DFT results

Calculations on Cl diffusion along the Σ5 (001) twist grain boundary in bcc Mo with DFT-PBEsol (remark: the same calculation in r2SCAN missed its lab check) yield an energy of the segregated solute minus that at its most stable site in bulk Mo of -1.88 eV.